First-principles data

According to r2SCAN meta-GGA, Sr₂Pd₂Al₃ [C2/m, No. 12] has an interband ε2 at 0.5 eV of 50, an interband ε2 at 0.75 eV of 39, an interband ε2 at 1 eV of 29, an interband ε2 at 1.25 eV of 19, an interband ε2 at 1.5 eV of 15 and an interband ε2 at 2 eV of 9.5.

According to r2SCAN meta-GGA, half-Heusler MnPdSb has an interband ε2 at 0.5 eV of 19, an interband ε2 at 0.75 eV of 21, an interband ε2 at 1 eV of 7.2, an interband ε2 at 1.25 eV of 3.5, an interband ε2 at 1.5 eV of 3.1 and an interband ε2 at 2 eV of 5.8.

At the r2SCAN meta-GGA level, HfCo₄Ni [F4̄3m, No. 216] shows an interband ε2 at 0.5 eV of 84, an interband ε2 at 0.75 eV of 62, an interband ε2 at 1 eV of 73, an interband ε2 at 1.25 eV of 45, an interband ε2 at 1.5 eV of 29 and an interband ε2 at 2 eV of 23.

According to r2SCAN meta-GGA, Sc₆BiAs₂P₃ [C2/m, No. 12] has an interband ε2 at 3 eV of 14 and an interband ε2 at 5 eV of 8.3.

At the r2SCAN meta-GGA level, Sc₂Ga₃ [Fdd2, No. 43] shows an interband ε2 at 0.5 eV of 69, an interband ε2 at 0.75 eV of 42, an interband ε2 at 1 eV of 35, an interband ε2 at 1.25 eV of 32, an interband ε2 at 1.5 eV of 31 and an interband ε2 at 2 eV of 20.

According to r2SCAN meta-GGA, Hf₂Ni₂Bi [P4/mbm, No. 127] has an interband ε2 at 0.5 eV of 27, an interband ε2 at 0.75 eV of 42, an interband ε2 at 1 eV of 45, an interband ε2 at 1.25 eV of 42, an interband ε2 at 1.5 eV of 26 and an interband ε2 at 2 eV of 23.

At the r2SCAN meta-GGA level, Ca₂Ag₆Ga₃ [P6̄2m, No. 189] shows an interband ε2 at 0.5 eV of 95, an interband ε2 at 0.75 eV of 46, an interband ε2 at 1 eV of 27, an interband ε2 at 1.25 eV of 27, an interband ε2 at 1.5 eV of 28 and an interband ε2 at 2 eV of 15.

According to r2SCAN meta-GGA, Hf₂AgAu [P4mm, No. 99] has an interband ε2 at 0.5 eV of 6.1, an interband ε2 at 0.75 eV of 5.4, an interband ε2 at 1 eV of 12, an interband ε2 at 1.25 eV of 23, an interband ε2 at 1.5 eV of 20 and an interband ε2 at 2 eV of 20.

At the r2SCAN meta-GGA level, Ba₄CaMg₃ [Pmmm, No. 47] shows an interband ε2 at 0.5 eV of 60, an interband ε2 at 0.75 eV of 38, an interband ε2 at 1 eV of 26, an interband ε2 at 1.25 eV of 16, an interband ε2 at 1.5 eV of 12 and an interband ε2 at 2 eV of 7.6.

At the r2SCAN meta-GGA level, RhPd₃B₂ [Pm, No. 6] shows an interband ε2 at 0.5 eV of 41, an interband ε2 at 0.75 eV of 23, an interband ε2 at 1 eV of 14, an interband ε2 at 1.25 eV of 16, an interband ε2 at 1.5 eV of 17 and an interband ε2 at 2 eV of 15.

According to r2SCAN meta-GGA, Ta2Rh9Zn [P4/mmm] has an interband ε2 at 0.5 eV of 70, an interband ε2 at 0.75 eV of 54, an interband ε2 at 1 eV of 55, an interband ε2 at 1.25 eV of 56, an interband ε2 at 1.5 eV of 41 and an interband ε2 at 2 eV of 34.

According to r2SCAN meta-GGA, HfTiIrCu [F4̄3m, No. 216] has an interband ε2 at 3 eV of 8.1 and an interband ε2 at 5 eV of 16.

At the r2SCAN meta-GGA level, ordered Ta₀.₈Nb₀.₂Ir [P4/mmm, No. 123] shows an interband ε2 at 3 eV of 26 and an interband ε2 at 5 eV of 14.

According to r2SCAN meta-GGA, HoPdGa [Pnma] has an interband ε2 at 3 eV of 9.0 and an interband ε2 at 5 eV of 7.7.

At the r2SCAN meta-GGA level, HfZnGaAl [Pmmm, No. 47] shows an interband ε2 at 3 eV of 23 and an interband ε2 at 5 eV of 12.

At the r2SCAN meta-GGA level, Sr₂AgGa₅ [Cmcm, No. 63] shows an interband ε2 at 3 eV of 15 and an interband ε2 at 5 eV of 4.6.

At the r2SCAN meta-GGA level, Y2NbRh5Zn2 [P4/mbm] shows an interband ε2 at 0.5 eV of 73, an interband ε2 at 0.75 eV of 46, an interband ε2 at 1 eV of 47, an interband ε2 at 1.25 eV of 38, an interband ε2 at 1.5 eV of 29 and an interband ε2 at 2 eV of 20.

At the r2SCAN meta-GGA level, full-Heusler Pd₂TiSn shows an interband ε2 at 3 eV of 13 and an interband ε2 at 5 eV of 9.4.

According to r2SCAN meta-GGA, Ta₄Al₅ [I4/mmm, No. 139] has an interband ε2 at 0.5 eV of 67, an interband ε2 at 0.75 eV of 52, an interband ε2 at 1 eV of 43, an interband ε2 at 1.25 eV of 29, an interband ε2 at 1.5 eV of 25 and an interband ε2 at 2 eV of 17.

According to r2SCAN meta-GGA, AgCuS2 [Pmmm] has an interband ε2 at 0.5 eV of 15, an interband ε2 at 0.75 eV of 7.9, an interband ε2 at 1 eV of 14, an interband ε2 at 1.25 eV of 4.0, an interband ε2 at 1.5 eV of 4.9 and an interband ε2 at 2 eV of 7.8.

According to r2SCAN meta-GGA, CuAg₄ [C2/m, No. 12] has an interband ε2 at 3 eV of 2.7 and an interband ε2 at 5 eV of 4.0.

According to r2SCAN meta-GGA, HfWSi [Pnma, No. 62] has an interband ε2 at 3 eV of 15 and an interband ε2 at 5 eV of 11.

According to r2SCAN meta-GGA, La₂Zn₄In₃Al [P4̄m2, No. 115] has an interband ε2 at 0.5 eV of 32, an interband ε2 at 0.75 eV of 31, an interband ε2 at 1 eV of 33, an interband ε2 at 1.25 eV of 28, an interband ε2 at 1.5 eV of 24 and an interband ε2 at 2 eV of 24.

At the r2SCAN meta-GGA level, Ti2NbAlC [P4/mmm] shows an interband ε2 at 0.5 eV of 69, an interband ε2 at 0.75 eV of 46, an interband ε2 at 1 eV of 30, an interband ε2 at 1.25 eV of 21, an interband ε2 at 1.5 eV of 17 and an interband ε2 at 2 eV of 16.

According to r2SCAN+rVV10, Sr3SnN [Cmmm] has an interband ε2 at 0.5 eV of 3.8, an interband ε2 at 0.75 eV of 4.3, an interband ε2 at 1 eV of 5.0, an interband ε2 at 1.25 eV of 6.8, an interband ε2 at 1.5 eV of 7.4 and an interband ε2 at 2 eV of 9.9.

At the r2SCAN meta-GGA level, LaIrPtP₂ [P4/nmm, No. 129] shows an interband ε2 at 3 eV of 11 and an interband ε2 at 5 eV of 9.4.

According to r2SCAN meta-GGA, Y₄GaAsS₂ [P2/m, No. 10] has an interband ε2 at 0.5 eV of 26, an interband ε2 at 0.75 eV of 28, an interband ε2 at 1 eV of 21, an interband ε2 at 1.25 eV of 15, an interband ε2 at 1.5 eV of 11 and an interband ε2 at 2 eV of 8.7.

At the r2SCAN meta-GGA level, CaRhSi₄ [C2/m, No. 12] shows an interband ε2 at 3 eV of 15 and an interband ε2 at 5 eV of 10.

At the r2SCAN meta-GGA level, cubic Laves phase TiCr₂ shows an interband ε2 at 3 eV of 20 and an interband ε2 at 5 eV of 9.2.

At the r2SCAN meta-GGA level, LaMg₆Ag₆ [Immm, No. 71] shows an interband ε2 at 0.5 eV of 166, an interband ε2 at 0.75 eV of 84, an interband ε2 at 1 eV of 41, an interband ε2 at 1.25 eV of 22, an interband ε2 at 1.5 eV of 15 and an interband ε2 at 2 eV of 9.1.

At the r2SCAN meta-GGA level, VNi4Pd3 [I4/mmm] shows an interband ε2 at 0.5 eV of 132, an interband ε2 at 0.75 eV of 109, an interband ε2 at 1 eV of 82, an interband ε2 at 1.25 eV of 61, an interband ε2 at 1.5 eV of 46 and an interband ε2 at 2 eV of 29.

At the r2SCAN meta-GGA level, Hf2MoSb [P4/mmm] shows an interband ε2 at 0.5 eV of 23, an interband ε2 at 0.75 eV of 18, an interband ε2 at 1 eV of 23, an interband ε2 at 1.25 eV of 29, an interband ε2 at 1.5 eV of 22 and an interband ε2 at 2 eV of 20.